First-principles data

a-In$_{2}$O$_{3}$ containing one V_O, E$_{F}$ = E$_{CBM}$, μ = ½E(O$_{2}$) / r2SCAN meta-GGA (remark: a learned potential made the glass; not checked against measurements) / std. dev. over samples of E$_{f}$ at the most stable site, charge +2: 0.13 eV
a-SnO$_{2}$ with interstitial H, E$_{F}$ = E$_{CBM}$, μ = ½E(H$_{2}$) / HSE06 (relaxed in HSE06) (remark: a learned potential made the glass; not checked against measurements) / std. dev. over samples of E$_{f}$ at the most stable site, charge +1: 0.12 eV / standard deviation across samples of the formation energy at the most stable site in charge state -1 (hydride only for charge -1): 0.24 eV
a-Ga-Zn-O (Ga:Zn = 1:5) containing an H_i defect, E$_{F}$ = E$_{CBM}$, μ = ½E(H$_{2}$) / HSE06 (relaxed in HSE06) (remark: a learned potential made the glass; not checked against measurements) / std. dev. over samples of E$_{f}$ at the most stable site, charge +1: 0.20 eV